Simulation summary

When Fe3Ni12Ga [P4/mmm] is calculated with r²SCAN, the nearest-neighbour bond length d(Fe–Ni) is 2.46 Å, the closest Ni–Ni contact distance is 2.47 Å and the nearest-neighbour bond length d(Ni–Ga) is 2.49 Å.

We ran r2SCAN+rVV10 on AuTeO4 [Cmmm] and found that its nearest-neighbour bond length d(Te–O) is 1.96 Å and its nearest-neighbour bond length d(Au–O) is 2.06 Å.

We ran r²SCAN on YAgGa2Al2 [P-3m1] and found that its nearest-neighbour bond length d(Ga–Al) is 2.56 Å, its nearest-neighbour bond length d(Ag–Al) is 2.82 Å and its nearest-neighbour bond length d(Y–Ga) is 3.00 Å.

We ran r²SCAN on LiAgZnF6 [P42nm] and found that its nearest-neighbour bond length d(Zn–F) is 2.01 Å, its nearest-neighbour bond length d(Li–F) is 2.03 Å and its nearest-neighbour bond length d(Ag–F) is 2.07 Å.

When (HBr)2(HI) [Cmc21] is calculated with r2SCAN+rVV10, the nearest-neighbour bond length d(H–Br) is 1.44 Å and the nearest-neighbour bond length d(H–I) is 1.66 Å.

When ordered Ba0.5Sr0.5 [Fd-3m] is calculated with r²SCAN, the closest Ba–Ba contact distance is 4.27 Å and the closest Sr–Sr contact distance is 4.27 Å.

We ran r²SCAN on Sr5Pt2Sn [I4/mcm] and found that its closest Pt–Pt contact distance is 2.78 Å, its nearest-neighbour bond length d(Sr–Pt) is 3.19 Å and its nearest-neighbour bond length d(Sr–Sn) is 3.53 Å.

We ran r2SCAN+rVV10 on AsN2Se2 [C2/m] and found that its closest N–N contact distance is 1.09 Å and its nearest-neighbour bond length d(As–Se) is 2.60 Å.

When Na2CePuBr8 [P2/m] is calculated with r2SCAN+U, the nearest-neighbour bond length d(Pu–Br) is 2.85 Å, the nearest-neighbour bond length d(Ce–Br) is 2.86 Å and the nearest-neighbour bond length d(Na–Br) is 2.92 Å.

When Pr5Si2O8(SeO3)3F [P-1] is calculated with r²SCAN, the nearest-neighbour bond length d(Si–O) is 1.62 Å, the nearest-neighbour bond length d(Se–O) is 1.67 Å, the nearest-neighbour bond length d(Pr–F) is 2.33 Å and the nearest-neighbour bond length d(Pr–O) is 2.36 Å.

We ran r²SCAN on Mg6Ga5Sn [Immm] and found that its nearest-neighbour bond length d(Mg–Ga) is 2.89 Å and its nearest-neighbour bond length d(Mg–Sn) is 3.05 Å.

When Pt2HfIn [P63/mmc] is calculated with r²SCAN, the nearest-neighbour bond length d(Pt–In) is 2.69 Å and the nearest-neighbour bond length d(Pt–Hf) is 2.92 Å.